According to RPBE on rescaled PBEsol geometries, the [010]-oriented step edge on the (100) face of cubic Ir [Fm-3m] (one atomic layer in height, derived from (401) without reconstruction, steps separated by terraces of width 7.7 Å) (remark: such dipoles came out smaller than the few measured ones) has a step dipole moment per period (positive if it lowers the work function) of 0.274 D.
According to r²SCAN+rVV10, a slab model of the orthorhombic Pbcn HfO2 (100) surface (free-standing, 6 cation layers) (indexing cell 4.9 × 5.7 × 5.2 Å, biaxial strain: -3%, adsorbates: none) (remark: not checked against measurements; the film left that phase as it relaxed, and what it became depends on the search; the k-mesh can miss a band edge) has an ionisation energy (mean of both faces) of 7.66 eV, an electron affinity (mean of both faces) of 3.48 eV and a calculated band gap (counting any surface states) of 4.19 eV.